Simulation summary

formula & method & remark & result \\
\hline
Cu3Au(111) on Ga2O3(100) (β-gallia structure) & r²SCAN+rVV10 & this method failed a lab check: a work of adhesion's change between two substrates & W_sep 0.69 J/m²; W_adh (upper limit 2 × metal surface energy) 0.69 J/m²; angle of contact 125 ° \\
Pt(110) with a Cu₃Ge(001) overlayer & r²SCAN+rVV10 & - & W_sep 3.69 J/m²; shortest interatomic distance across the interface 2.38 Å; interfacial contact potential -0.76 eV \\
LaInO₃(100)–Au(111) interface & r²SCAN+rVV10 & this method failed a lab check: a work of adhesion's change between two substrates & W_sep 0.96 J/m²; W_adh (upper limit 2 × metal surface energy) 0.96 J/m²; angle of contact 102 ° \\
LaRhO₃(110) with an AgScO₂(0001) overlayer & r²SCAN+rVV10 & - & W_sep 2.09 J/m²; shortest interatomic distance across the interface 2.14 Å; potential step due to the interface dipole -1.62 eV \\
Fd-3m LaNi2(110) on Pnnm PtGe2(110) & r²SCAN+rVV10 & - & W_sep 2.81 J/m²; shortest interatomic distance across the interface 2.32 Å; interfacial contact potential -1.63 eV \\
Ag(001) on Ta2C(01−11) (anti-CdI2 structure) & r²SCAN+rVV10 & - & W_sep 2.56 J/m²; W_adh (upper limit 2 × metal surface energy) 2.56 J/m²; angle of contact 12 °; equilibrium interface separation d_eq 2.16 Å \\
Ti₄O₅(100) with a Pt₂B(0001) overlayer & r²SCAN+rVV10 & - & W_sep 3.15 J/m²; shortest interatomic distance across the interface 2.44 Å; interfacial contact potential 2.62 eV \\
R-3m Y2C(0001) on I4/mmm TiAl3(101) & r²SCAN+rVV10 & - & W_sep 2.47 J/m²; shortest interatomic distance across the interface 2.88 Å; interfacial contact potential -0.48 eV \\